| compound | symmetry | case | functional | remark | result |
|---|---|---|---|---|---|
| LaFeAl4 | Pmma | (001) surface, 13.8 Å film | DFT (r2SCAN) | - | DOS within ~0.2 eV of EF 0.635 states/eV per atom |
| orthorhombic TiI2O7 | Cmc21, orthorhombic | - | DFT (r2SCAN) | - | lattice parameter along the a axis 10.27 Å; length of lattice vector b 8.199 Å; length of lattice vector c 7.235 Å |
| rhombohedral Ti3In2 | R-3m, rhombohedral | (0001)-oriented surface, 9.8 Å film | DFT-PBEsol | - | average nearest-neighbor distance 2.773 Å; geometric slab thickness excluding atomic radii 8.203 Å; shortest interatomic distance 2.713 Å |
| monoclinic Sb4STe5 | Cm, monoclinic | 2D sheet, 2 layers | DFT-PBEsol | - | calculated band gap Eg 0.28 eV |
| orthorhombic HfZr3O8 | C222, orthorhombic | - | SevenNet-l3i5 (machine-learned potential) | - | V/N 14.7 Å³ per atom |
| tetragonal MgSc2Zn | P4mm, tetragonal | neutral V_Zn defect, 32-atom cell | DFT (r2SCAN) | - | DOS within ~0.4 eV of EF 0.972 states/eV per atom |
| In3S4 | Cmmm | - | DFT (r2SCAN) | - | DOS within ~0.4 eV of EF 0.135 states/eV per atom |
| tetragonal VNi2Zn | P4/mmm, tetragonal | neutral C_i defect, 32-atom cell, from the pure elements | DFT-PBEsol | - | E_f 0.04 eV |
| cubic TiRhCuAl | F-43m, cubic | Ga_Al defect, 1 in 8 | rev-vdW-DF2 | doubtful: it includes the strain energy of another functional's geometry | substitution energy E_sub 0.43 eV |
| tetragonal MoCu | P4/mmm, tetragonal | (110)-oriented surface, 9.1 Å film | DFT (r2SCAN) | - | surface energy σ 2.59 J/m^2 |
| triclinic Pb2Se5 | P1, triclinic | neutral V_Se defect (site 4 of 5), 35-atom cell, Pb-rich | DFT (r2SCAN) | - | E_f -0.01 eV |
| tetragonal MgNd2Ni2 | P4/mbm, tetragonal | (100)-oriented surface, 3.7 Å film | DFT (r2SCAN) | - | surface energy σ 0.98 J/m^2 |
| Cd4ZnSe3STe | C2 | - | hybrid DFT (HSE06) | doubtful: it includes the strain energy of another functional's geometry | alloy formation enthalpy from the Imm2 parent compounds Cd4ZnS4Te and Cd4ZnSe4Te 2.342 meV/atom |
| tetragonal MoMn2Al | P4/mmm, tetragonal | - | vdW-DF-C09 | - | net magnetic moment μ 0.13 μB per atom |
| tetragonal Nb4N5 | I4/m, tetragonal | (110)-oriented surface, 19.3 Å film | r2SCAN+SOC | - | work function φ 3.41 eV |
| tetragonal MgTiIrPt | I-4m2, tetragonal | (100)-oriented surface, 10.3 Å film | hybrid DFT (HSE06) | doubtful: it includes the strain energy of another functional's geometry | surface energy σ 2.24 J/m^2 |
| monoclinic Ba2Pd2Se3S | Pm, monoclinic | - | DFT (r2SCAN) | - | V/N 28.0 Å³ per atom |
| trigonal V3CoNi2Si3 | P3m1, trigonal | (11-20)-oriented surface, 5.6 Å film | DFT (LDA) | - | DOS within ~0.2 eV of EF 0.993 states/eV per atom |
| trigonal LaRuSbO6 | P312, trigonal | - | N12 | - | maximum local spin moment 1.413 μ_B |
| cubic bismuth orthosilicate | I-43d, cubic | Mo_Si defect, 1 in 6 | N12 | doubtful: it includes the strain energy of another functional's geometry | substitution energy E_sub 5.22 eV |
| L12 AuCu3 | - | Sb_Cu defect, 1 in 24 | hybrid DFT (HSE06) | - | DOS within ~0.4 eV of EF 0.225 states/eV per atom |
| orthorhombic V2Rh3 | Immm, orthorhombic | - | HSEsol | - | calculated band gap Eg 0.00 eV |
| monoclinic AlGaS2F2 | Pm, monoclinic | - | r2SCAN+D3(BJ) | - | V/N 19.0 Å³ per atom |
| orthorhombic HfTiNiSi3 | Amm2, orthorhombic | - | DFT (r2SCAN) | doubtful: it includes the strain energy of another functional's geometry | ΔEf -0.49 eV atom⁻¹ |
| LaPdNi3B | P6/mmm | Co substituting for Ni, 1 in 18 | PET-OMat-S (machine-learned potential) | - | substitution energy E_sub 0.33 eV |
| hexagonal Li2ZnSi | P63/mmc, hexagonal | (0001)-oriented surface, 16.3 Å film | hybrid DFT (HSE06) | doubtful: it includes the strain energy of another functional's geometry | surface energy σ 0.41 J/m^2 |
| monoclinic Zr4BTe4 | C2/m, monoclinic | (010)-oriented surface, 3.7 Å film | DFT (r2SCAN) | - | DOS within ~0.2 eV of EF 0.576 states/eV per atom |
| wolframite-type nickel(II) molybdate | - | Ta_Ni defect, 1 in 4 | r2SCAN+rVV10 | not the ground state; doubtful: the run may have ended in a false, metastable or unconverged electronic or spin state | total magnetic moment per cell 5 μ_B |
| rhombohedral Pt2CuZn | R-3m, rhombohedral | - | DFT-PBEsol | - | bulk modulus B0 213 GPa |
| tetragonal Sr4BiTe2Br | I4/mmm, tetragonal | (100)-oriented surface, 16.4 Å film | AM05 | doubtful: it includes the strain energy of another functional's geometry | surface energy σ 0.34 J/m^2 |
| monoclinic Ti6RhNi5 | C2/m, monoclinic | (100)-oriented surface, 12.7 Å film | BEEF-vdW | - | calculated band gap Eg 0.00 eV |
| orthorhombic CsCuCdSe2 | Cmme, orthorhombic | - | HISS | - | calculated widest gap in the density of states around EF 3.146 eV; calculated HOMO-LUMO gap 3.146 eV |